α-Al2O3 (R-3c), interstitial Mo, net spin 2 μB at charge +4 and 3 μB at charge +3; r2SCAN (remark: the same atoms are lower as another defect; an unsure charge correction; this method missed its lab check); (4+/3+) transition level above the valence band: 0.74 eV; (4+/3+) transition level below the conduction band: 6.42 eV
fluorinated monoclinic ZrO2(-111), with 18.0 F per nm², ligand transfer F* + SiHCl(CH3)2 → H* + SiFCl(CH3)2, which hands H to a top Zr atom (originally bonded to 5 F and 3 O), 1.33 nm² cell; r2SCAN+rVV10 (remark: not checked against measurements; the product has a lower form; the starting site has a lower form; the surface is metastable, as it has a lower form); ΔE_rxn (separated reactants → separated products): 0.79 eV; desorption energy (E_des) of the gas-phase product: 0.64 eV
the reaction HI* → H* + I* on Ru(0001) precovered with 1.3 hfac per nm², 1.59 nm² cell, hfac: hexafluoroacetylacetonate; harmonic transition-state theory on optB88-vdW//rev-vdW-DF2 (remark: the same calculation in rev-vdW-DF2 missed its lab check on clean surfaces' barriers; the saddle is mainly another motion than the bond's breaking); log10 k_fwd (s⁻¹) at 200 °C: 12.1; log10 k_fwd (s⁻¹) at 300 °C: 12.3; log10 k_fwd (s⁻¹) at 400 °C: 12.4; log10 of the reverse rate constant in s⁻¹ at 300 °C, per site at unit coverages: -5.7
free-standing wurtzite (P6_3mc) AlN(101̄0) slab with 6 cation layers, 3×2 cell with bare faces: 1 La substituted for Al, 92 Å² cell, dopant layer = outermost cation layer; r2SCAN+rVV10 (remark: not checked against measurements; the k-mesh can miss a band edge); IE (dopant-side face): 4.71 eV; ionization energy (IE) on the side opposite the dopants: 5.81 eV; electron affinity (E_vac − EC), near-dopant face: 1.80 eV; surface electron affinity on the side of the slab furthest from the dopant atoms: 2.90 eV; calculated bandgap energy (counting any surface states): 2.91 eV
Rh1 Si1 (P2₁3), V_{Rh}–Cᵢ complex, in a hole beside the vacant site; LAK + defect scattering theory (remark: not checked against measurements; only the initial slope, as a whole at.% may add far less); dρ_0/dc (c → 0): 626 μΩ cm per at.%
initially bare α-MoO₃(010) with 0.8 × 10¹⁴ O atoms/cm² each replaced by 2 Cl, 1.29 nm² surface cell; r2SCAN+rVV10 (remark: a rebuilt layer, which a real surface needn't reach; the slab may be too thin); ⟨q_Bader⟩ before modification, surface Mo sites taking up 1 added Cl: 2.80 e; mean net atomic charge (Bader) after modification, surface Mo with 1 added Cl neighbours: 2.68 e; average backbond length to O before the modification for surface Mo bound to 1 of the added Cl (intact backbonds only): 1.953 Å; mean bond distance from surface Mo carrying 1 added Cl to its back-bonded O neighbors, intact bonds, after modification: 1.947 Å
diamond cubic Si, Niᵢ–Zn_{Si} complex, charge 0, spin 1, about C3v symmetry, nucleus: Si with 3 Si at 2.34 to 2.36 Å, 1 Ni at 2.49 Å and 1 Zn at 2.51 Å, 2.49 Å from the atom with the most spin, mean of 3 alike; r2SCAN on HSE06 geometries (remark: the ground state is unsure; the isotropic part lacks core polarization); Si-29 contact hyperfine constant: -41.2 MHz; ²⁹Si dipolar hyperfine coupling T (A∥ = a_iso + 2T): -9.93 MHz
3C-SiC, Ag_{Si}, spin state with total moment 3 μB for defect charge 0 and 2 μB for defect charge -1; DD-r2SCAN (remark: the spin is unsure); ΔQ (0/-1): 0.70 amu^½ Å; peak atomic displacement for the 0/-1 charge-state pair: 0.04 Å
fluorinated wurtzite ZnO(10-10), with 11.9 F per nm², etch step *ZnF2 + HCl(g) → *ZnF2-Cl + H (on 1 O), where Cl is shared with Zn (HCl splitting its H-Cl bond), 1.34 nm² cell; r2SCAN+rVV10 (remark: the surface is metastable, as it has a lower form); HOMO level of the slab before the etch step (E_vac = 0): -7.96 eV; energy of the lowest unoccupied state of the initial slab, referenced to vacuum: -6.21 eV; change in the slab's outward dipole per simulation cell from the unreacted surface to the products before desorption: 0.09 e Å
m-HfO₂, Zr_{Hf}–C_{O} complex, charge +1, spin 1/2, on the O site with 3 Hf at a mean 2.08 Å, about C1 symmetry, nucleus: Hf with 6 O at 2.07 to 2.25 Å and 1 C at 2.21 Å, 2.21 Å from the atom with the most spin; PBEsol on HSE06 geometries (remark: the isotropic part lacks core polarization); ¹⁷⁷Hf isotropic hyperfine parameter a_iso: -9.27 MHz; axial part (A∥ − A_iso)/2 of the ¹⁷⁷Hf hyperfine tensor: 1.76 MHz
cubic diamond (C), N_{C}–Ge_{C} complex, charge 0, spin 1/2, about Cs symmetry, nucleus: C with 4 C at 1.49 to 1.55 Å, 1.49 Å from the atom with the most spin, mean of 2 alike; HSE06; isotropic HFCC for ¹³C: -26.6 MHz; axial component b of the carbon-13 hyperfine tensor (A∥ = a + 2b): 1.02 MHz; site spin magnetisation (Voronoi-cell integration): -0.002 electrons; spin-up minus spin-down s occupation in the atom's PAW sphere: -0.004 electrons; spin-up minus spin-down p occupation in the atom's PAW sphere: -0.017 electrons
gas-phase dissociative ionization e⁻ + Se(NHMe)(NEtMe) → Se(NHMe)⁺ + NEtMe + 2 e⁻; PBE0-D3(BJ)//ωB97X-D3(BJ) (remark: not checked against measurements); minimum energy thermochemically required for the reaction at 0 K: 9.91 eV
HF₂⁻-mediated Si–N bond breaking in the SiF₃-NHSiH₃ cluster model of silicon nitride in water, 6 additional explicit H₂O, etchant at 1 mol L⁻¹, associative reaction path; ωB97M-V/SMD//B3LYP-D4 (remark: this method missed its lab check; in ωB97M-V/SMD it lies below a neighboring minimum, so is no barrier from that side; the vibrations don't confirm a saddle); free energy of the Si–O bond-forming transition state TS1 relative to the isolated reactants at 25 °C: 30.0 kJ/mol
GaF₃(011̄2) carrying one additional GaF₃ formula unit, reaction Ga* + PMe3(g) → Ga(PMe3)* at the added Ga atom (originally bonded to 6 F), 2.01 nm² surface cell; HSE06-D3(BJ)//r2SCAN+rVV10 (remark: not checked against measurements; a state may be metastable); ΔE_rxn for the ligand-uptake step: -2.14 eV
reaction ZrCpCl2* + Al(CH3)2Cl2* → Zr(CH3)CpCl2* + Al(CH3)Cl2* on Al-terminated D023-ZrAl3(110); rev-vdW-DF2 (remark: this method puts whole depositions too far uphill); reaction energy at infinite separation of the adsorbed species: 0.05 eV
gaseous MnCp(CO)2(NCMe)⁻, doublet, in loosely held pieces, anion of: (acetonitrile)dicarbonyl(cyclopentadienyl)manganese; ωB97X-D3(BJ); E_ZPE: 3.998 eV
TiO₂ in the amorphous state, reaction Ti-O + CH3OH → Ti-OCH3 + H-O of one molecule with one Ti-O bond, for one 1.84 Å Ti–O bond chosen for its low-energy transition state, attacked Ti coordinated by 6 O, leaving O by 2 Ti, Ti–O–Ti angle 101°; r2SCAN+rVV10 (remark: barely checked against measurements; a learned potential made the glass; other bonds change too; probably about 0.2 eV too low, to judge by coupled cluster on molecules; the search is unsure in glasses with a metal); energy barrier relative to the most stable pre-reaction complex at the bond: 0.30 eV
gaseous NbF5(py)⁺, doublet, cation of: pentafluoro(pyridine)niobium; ωB97X-D3(BJ); Hirshfeld charge on Nb: 1.07 e; minimum Hirshfeld atomic charge q(F): -0.25 e; most positive stockholder (Hirshfeld) charge of any F atom: -0.18 e; q_Hirshfeld(C5H5N): 1.11 e; Hirshfeld ρs(Nb): 0.00; Hirshfeld spin on each F: 0.00
α-cristobalite SiO2(101) with 4.9 single silanols per nm², band of the Si-O stretch of OH bonded to Hf and Si (one mode per cell) at the reacting site after the step O-Hf(OMe)3* + H2S → O-Hf(OMe)2(SH)* + MeOH (earlier: Hf(OMe)4 monomer binds at O-H and loses OMe as MeOH), 1.6 nm² cell; PBEsol (remark: the product may have lower forms); average interatomic distance in the bonds that stretch: 1.681 Å
RuO₂ (110) surface, no adsorbates, etch step *OH + *OH → *O + H2O(g) (H2O forming from OH and a neighbouring OH; once the site has reacted with 2 HBr), 1.18 nm² surface cell; rev-vdW-DF2//r2SCAN+rVV10 (remark: not checked against measurements; a better way to the gas may need less; its electronic state is in doubt; r2SCAN+rVV10's magnetism here may be an artefact; the initial surface may have a lower form); maximum energy climb along the path through desorption, from any state to a later one: 2.73 eV
bare β-Mo2N(001), ordered monolayer of the amine C8H19N (R-NH2 → RNH2*, R = octyl), 5.54 molecules per nm², 1 per cell; rev-vdW-DF2 (remark: not checked against measurements; r2SCAN+rVV10's magnetism here may be an artefact); bare-surface work function Φ0: 4.14 eV
amorphous InGaO_x (In/Ga = 2/1), Ga atom (bonded to 5 O; 3.98 Å from the defect) at an O vacancy (charge 0; the missing O was bonded to 3 In and 1 Ga; nearest metals In at 2.0 Å, In at 2.1 Å, In at 2.1 Å, Ga at 2.3 Å and Ga at 4.0 Å); LAK on r2SCAN geometries (remark: such values missed their lab check; a learned potential made the glass; it may ionize in a larger cell); C_Q (e²qQ/h) of ⁷¹Ga: 15.5 MHz
2H-AlN, V_{N}–C_{N} complex, charge 0, Cs symmetry, atom: the defect's C, with 4 Al as neighbours; r2SCAN; single-atom spring constant k_max along the stiffest direction with all other atoms clamped: 28.9 eV/Å²; on-site force constant along the intermediate principal axis (all other atoms fixed): 26.6 eV/Å²; on-site force constant along the softest direction (all other atoms fixed): 19.2 eV/Å²
BN (F-43m), N on B's site, net spin 0 μB at charge +2 and 1 μB at charge +1; HISS (remark: such values missed their lab check); vertical luminescence energy for conduction-band electron capture, initial defect charge +2: 1.34 eV; vertical defect-to-conduction-band transition energy, initial charge +1: 6.55 eV; Eem for hole capture at q = +1 (vertical, if radiative): 0.11 eV; vertical hole photoionization energy of the defect in charge state +2: 5.31 eV